* AlGa2InN6Y2 (No. 1): revPBE E_mix (ref. YGaAlN3 and YGaInN3, both Cm) -6.963 meV/atom